Computed values

C13H24ClNO [P-1]
functional: r2SCAN+rVV10
first-neighbor distance r(H–O): 0.98 Å
first-neighbor distance r(C–H): 1.08 Å
shortest C–C distance: 1.39 Å
first-neighbor distance r(C–N): 1.51 Å
first-neighbor distance r(H–Cl): 2.17 Å